Crystal & Symmetry & Theory & Computed band gap [eV] \\
\hline
ZrPtBe & Pnma, orthorhombic & r2SCAN & 0.00 \\
Tl$_{4}$TiS$_{4}$ & P$\bar{4}$3m, cubic & DD-r²SCANH with spin-orbit coupling & 2.09 \\